First-principles data

crystal & symmetry & system & functional & remark & result \\
\hline
YFe4Al & F-43m & (100) surface & r2SCAN & - & surface energy 1.76 J/m2 \\
Ti4SnN3 & P6_3/mmc, no. 194 & - & r2SCAN & - & shear modulus 126 GPa; Young's modulus 315 GPa \\
ordered AgIn0.5Ga0.5S2 & I-4, no. 82 & - & HSE06 & - & birefringence at 248 nm on HSE06's bands 0.055; refractive index at 248 nm on HSE06's bands 2.62 \\
La2NiP2 & P63/mmc & (10-12) surface, no spin & r2SCAN & - & surface energy 1.08 J/m2 \\
Mg2CdIn5 & Pbam, no. 55 & - & r2SCAN & - & formation energy -0.07 eV/atom \\
RaMn2O(PO4)2 & C2, no. 5 & - & r2SCAN+U & the magnetic order is undecided & magnetic moment 0.57 μB/atom \\
ordered Cs0.75Rb0.25O2 & I-42m, no. 121 & - & r2SCAN & - & formation energy -0.90 eV/atom \\
Cu2GeTe2Se & Imm2, no. 44 & - & Boltzmann equation in the hybrid HSE06 & - & share of the lattice thermal conductivity that is tunnelling between modes at 300 K by the Boltzmann equation in HSE06 1.62 %; mean width of the phonons, as a share of their frequency, in HSE06 at 300 K 1.8 % \\